{"formula": "bare Au(111)", "case": "surface Au atom (bonded to H and 9 Au; 0.1 Å above the adsorbate-free surface's top heavy atom; one of 3 alike) beside the adsorbed product of the step SiH4 → SiH3* + H*, coverage 0.86 per nm²", "xc": "r2SCAN ΔSCF on r2SCAN+rVV10 geometries", "remark": "its lab check passed, but had no case like this; the real surface's full reconstruction is left out; the product may have lower forms", "core-level Au 4f7/2 binding energy (from the Fermi level, calibrated to one measured line) [eV]": 83.74, "core-level Au 4f7/2 binding-energy shift (relative to the substrate's own line) [eV]": -0.20, "initial-state part of the Au 4f7/2 shift (relative to the substrate's own line) [eV]": -0.18, "final-state (screening) part of the Au 4f7/2 shift (relative to the substrate's own line) [eV]": -0.02}